Simulation summary

Calculations on zinc blende ZnO with Li on 8.33% of the cation sites and B on 8.33% of the cation sites (stress-free, one quasi-random Zn40Li4B4O48 cell) with DFT (PBEsol) (remark: not checked against measurements) yield an energy referenced to the wurtzite polymorph of -18.1 meV per formula unit.